DFT results

Crystal, System, Theory, Remark, Energy barrier to lateral sliding of the layers [meV per unit cell], E_barrier/A for interlayer sliding [meV Å⁻²], Peak interlayer shear stress τ_max [MPa]
a parallel bilayer of WS2 sliding from AbA BcB to AbA CaC stacking, "under a vertical pressure of 1 GPa, sites lettered from the bottom, anions in capitals", optB86b-vdW, not checked against measurements; sensitive to the choice of valence shells, 20.45, 2.352, 649